Computed values

At the DFT-r2SCAN level, monoclinic MgCaF4 (space group C2/c) shows a hole effective mass at 4° from the normal to the ab plane of 5.2 m_e, an effective mass of holes at 4° to the a-axis of 12 m_e and an effective hole mass parallel to b of 18 m_e.
According to r²SCAN+U, CsCe(CO3)2 (space group C2/c) has a computed bandgap energy of 2.08 eV.
At the DFT-r2SCAN level, orthorhombic Pd3Se2 (space group Cmcm) shows a V/N of 17.2 Å3/atom.
At the DFT-r2SCAN level, monoclinic ZrYCa2As4 (space group P2/m) shows a (ρλ)_max (worst transport axis) of 48.2 ×10⁻¹⁶ Ω m².
According to DFT-r2SCAN, MnAu8Al2 (space group P-1) has a DOS at the Fermi level of 0.26 per eV per atom.
According to r²SCAN shifted to the HSE06 gap with spin–orbit coupling, Bi2CuScSe5 (space group Cmc21) has a computed energy difference ΔE (absorption onset minus band gap) of 0.17 eV, a direct absorption onset at α = 10 μm⁻¹ of 1.78 eV, an optical absorption coefficient for vertical transitions at a wavelength of 589 nm of 23 per μm and a photovoltaic efficiency limit of a 0.5 μm film from direct optical transitions of 27.0 %.
According to r²SCAN+rVV10, tetragonal NpP2S6 (space group P42/m) has a principal component of the electric field gradient at the phosphorus site of 1.57 ×10²¹ V/m² and an EFG asymmetry parameter η at the P site of 0.20.
At the r²SCAN+rVV10 level, SrCeCuSe4 (space group P21/m) shows a Se 4p-band center vs. EF (occupied states) of -2.67 eV.
According to DFT-r2SCAN, AgZn7Al4 (space group P-3m1) has a reflectivity (450 nm) of 81 %, a reflectivity (550 nm) of 87 %, a reflectivity (633 nm) of 87 % and a reflectivity (650 nm) of 87 %.
At the DFT-r2SCAN level, tetragonal Nb2Y2Ge2C (space group I4/mmm) shows a C_abs/V of a small sphere in water (400–700 nm) of 15 μm²/μm³ and a C_abs/V of a small sphere in water (700–1350 nm) of 5.6 μm²/μm³.
At the DFT-r2SCAN level, CdIrF6 (space group R-3) shows a θCW of -0.71 K.
At the r²SCAN+rVV10 level, hexagonal CuRhBa2 (space group P63/mmc) shows a (ρλ)_max (worst transport axis) of 67.7 ×10⁻¹⁶ Ω m².
At the DFT-HSE06 level, tetragonal La4CmN5 (space group I4) shows a computed bandgap energy of 0.85 eV.
According to DFT-r2SCAN, orthorhombic PtZrSc2 (space group Cmcm) has a (ρλ)_max (worst transport axis) of 31.1 ×10⁻¹⁶ Ω m² and a transport spin polarisation of -8 %.
At the DFT-r2SCAN level, Y3Mg7Pt4 (space group C2/m) shows an Y 4d partial density of states at the Fermi level per eV per Y atom of 0.99 and a Pt 5d partial density of states at the Fermi level per eV per Pt atom of 0.17.
At the DFT-r2SCAN level, BaZr3N4 (space group P63/mmc) shows an electron occupation of the 5p subshell per barium atom of 5.9, a Ba 5p-band center vs. EF (occupied states) of -13.85 eV, an electron occupation of the 4d subshell per zirconium atom of 2.3, a Zr 4d-band center vs. EF (occupied states) of -4.23 eV, an electron occupation of the 2p subshell per nitrogen atom of 4.2 and a N 2p-band center vs. EF (occupied states) of -4.32 eV.